Calculated properties

- Σ9 (221)[1$\bar{1}$0] symmetric tilt CSL boundary in a bicrystal of CsCl-type NiAl with nitrogen in interstitial boundary sites, number of solute atoms per unit GB area = 1.35 nm⁻²: PBEsol + Landauer transport (remark: the same calculation in r2SCAN missed its lab check on pure metals' clean boundaries; a lower structure may exist; may not be converged) Δγ$_{GB}$ (specific resistance change from the clean GB) 0.12 fΩ m², resistance-area product 1.18 fΩ m², electron reflection coefficient R (mean) 55.8 %, Landauer conductance per unit area 0.4708 ×10¹⁵ S/m²
- S at the asymmetric 52.2° grain boundary (3 -4 0)/(2 -11 10) (Σ75) in bcc Mo, lowest arrangement found, 1.34 solute atoms per nm²: LAK + Landauer transport (remark: the same calculation in r2SCAN missed its lab check on pure metals' clean boundaries) Δγ$_{GB}$ (specific resistance change from the clean GB) 0.069 fΩ m², resistance-area product 1.07 fΩ m², mean electron reflectivity seen from the (3 $\bar{4}$ 0) grain 55.2 %, mean electron reflectivity seen from the (2 $\bar{1}$1 10) grain 54.5 %, Landauer conductance per unit area 0.5133 ×10¹⁵ S/m²
- Si at the symmetric (20$\bar{2}$1)[1$\bar{2}$10] tilt GB in Ru (hcp), substitutional solute on the Ru site, 4.18 atoms nm⁻²: PBEsol + Landauer transport (remark: the same calculation in r2SCAN missed its lab check on pure metals' clean boundaries; may not be converged) Δγ$_{GB}$ (specific resistance change from the clean GB) 0.216 fΩ m², resistance-area product 0.688 fΩ m², electron reflection coefficient R (mean) 50.7 %, Landauer conductance per unit area 0.7367 ×10¹⁵ S/m²
- H at the Σ9 (221)[1-10] symmetric tilt grain boundary in fcc Cu, interstitial, 5.21 solute atoms per nm²: r²SCAN + Landauer transport (remark: this method missed its lab check on pure metals' clean boundaries) Δγ$_{GB}$ (specific resistance change from the clean GB) 0.134 fΩ m², resistance-area product 0.382 fΩ m², electron reflection coefficient R (mean) 30.3 %, Landauer conductance per unit area 0.7935 ×10¹⁵ S/m²
- O segregated at the fcc Ir Σ5 (210)[001] symmetric tilt GB, interstitial site, solute coverage 3.03 atoms/nm²: PBEsol+SOC + Landauer transport (remark: the same calculation in r2SCAN missed its lab check on pure metals' clean boundaries; the solute changed the boundary's structure; may not be converged) Δγ$_{GB}$ (specific resistance change from the clean GB) 0.198 fΩ m², resistance-area product 0.697 fΩ m², electron reflection coefficient R (mean) 57.7 %, Landauer conductance per unit area 0.8280 ×10¹⁵ S/m²
- Ru at the Σ11 [1$\bar{1}$0] symmetric tilt grain boundary with (113) boundary plane in fcc Rh, substitutional solute on the Rh site, 1.19 atoms nm⁻²: r²SCAN + Landauer transport (remark: this method missed its lab check on pure metals' clean boundaries; the solute hardly binds there; the solute's site lies off the boundary plane; may not be converged) Δγ$_{GB}$ (specific resistance change from the clean GB) 0.014 fΩ m², resistance-area product 0.208 fΩ m², electron reflection coefficient R (mean) 32.9 %, Landauer conductance per unit area 1.584 ×10¹⁵ S/m²
- Ni at the Σ3 (111)[1-10] symmetric tilt grain boundary in bcc W, interstitial, 1.44 solute atoms per nm²: PBEsol + Landauer transport (remark: the same calculation in r2SCAN missed its lab check on pure metals' clean boundaries; may not be converged) Δγ$_{GB}$ (specific resistance change from the clean GB) -0.26 fΩ m², resistance-area product 1.15 fΩ m², electron reflection coefficient R (mean) 51.7 %, Landauer conductance per unit area 0.4489 ×10¹⁵ S/m²
- CsCl-type RuAl Σ3 (112)[1$\bar{1}$0] symmetric tilt boundary with Co replacing Al, number of solute atoms per unit GB area = 4.59 nm⁻²: PBEsol + Landauer transport (remark: the same calculation in r2SCAN missed its lab check on pure metals' clean boundaries; what a magnetic solute adds depends strongly on the functional; may not be converged) Δγ$_{GB}$ (specific resistance change from the clean GB) 0.778 fΩ m², resistance-area product 1.40 fΩ m², electron reflection coefficient R (mean) 65.7 %, Landauer conductance per unit area 0.4691 ×10¹⁵ S/m²
- Al on the Ni site at the (011) twin boundary in MnP-type NiSi, number of solute atoms per unit GB area = 3.01 nm⁻²: PBEsol + Landauer transport (remark: the same calculation in r2SCAN missed its lab check on pure metals' clean boundaries; may not be converged) Δγ$_{GB}$ (specific resistance change from the clean GB) 0.090 fΩ m², resistance-area product 1.87 fΩ m², electron reflection coefficient R (mean) 51.6 %, Landauer conductance per unit area 0.2761 ×10¹⁵ S/m²
- S substituting for Si at the Σ3 (112)[1-10] symmetric tilt grain boundary in fluorite CoSi2, number of solute atoms per unit GB area = 0.96 nm⁻²: PBEsol + Landauer transport (remark: the same calculation in r2SCAN missed its lab check on pure metals' clean boundaries; may not be converged) Δγ$_{GB}$ (specific resistance change from the clean GB) -0.24 fΩ m², resistance-area product 1.37 fΩ m², electron reflection coefficient R (mean) 52.8 %, Landauer conductance per unit area 0.3859 ×10¹⁵ S/m²
- S on the Ti sublattice at the (131) twin in C54 TiSi$_{2}$, solute coverage 1.37 nm⁻², axes a < b < c: r²SCAN + Landauer transport (remark: this method missed its lab check on pure metals' clean boundaries; may not be converged) Δγ$_{GB}$ (specific resistance change from the clean GB) -0.050 fΩ m², resistance-area product 1.89 fΩ m², electron reflection coefficient R (mean) 54.1 %, Landauer conductance per unit area 0.2864 ×10¹⁵ S/m²